First-principles data

* gaseous VCl3Br: PBE0-D3(BJ) central-atom-to-ligand V-Cl distance 2.124 Å, central-atom-to-ligand V-Br distance 2.272 Å, partial charge on the central V from IAO population analysis 1.14 e, Bader partial charge on the V centre 1.84 e